At the MS2 level, a 2D slab of TiZrSe2Te2 (in the HfZrSe2Te2 lattice) (remark: doubtful) shows an electronic density of states near the Fermi level (within about 0.2 eV) of 0.171 states/eV per atom.